{"formula": "reaction CoCp(CO)2* → Co(cyclo[CCHCHCHCH])(CO)2* + H* on Si-terminated CoSi2(111) precovered with 16.1 Si per nm²", "case": "1.49 nm² cell", "xc": "RPBE//rev-vdW-DF2", "remark": "the barrier may be too high, as the path starts above the reactants' lowest state; the barrier may be too low, as DFT didn't follow the whole path; it binds differently on the clean surface", "energy of the transition state less that on the clean surface, both relative to the gas [eV]": 0.26}